r²SCAN+rVV10 gives the reaction O-W(NtBu)2(NMe2)* + H2O2 → O-W(NtBu)2(OOH)* + HNMe2 (co-reactant's ligand exchange; following O-H* + W(NtBu)2(NMe2)2 → O-W(NtBu)2(NMe2)* + HNMe2; the grafted W is bonded to one O of the surface) on α-cristobalite SiO2(101) with 4.9 single silanols per nm² (1.63 nm² cell) a slab HOMO energy vs. vacuum after reaction (any gas-phase product removed) of -5.99 eV, a lowest unoccupied orbital energy of the slab on the vacuum scale after the step, once any gaseous product has left of -2.17 eV and a Δμz per cell (z outward, surface after the step minus surface before, any gaseous product removed) of 0.08 e Å.